[HSE06] 4H-SiC, substitutional zinc on the silicon site (Zn_Si), polytype: 4H, site: Si (hexagonal), charge: -1, unpaired electrons: 1 (remark: its small supercell probably lowers the symmetry; rough, as its electronic state depends on the k-points): minimum principal value of the onsite force-constant tensor Φii of the zinc atom = 8.1 eV/Å², intermediate principal value of the onsite force-constant tensor Φii of the zinc atom = 13.7 eV/Å², on-site IFC of Zn (stiffest axis) = 14.4 eV/Å²
[HSE06] ZB GaAs, zinc interstitial defect (Zn_i), +1 charge state with 1 unpaired e⁻ (remark: from a small supercell, whose images affect the defect strongly): isotropic on-site force constant of Zn = 5.1 eV/Å²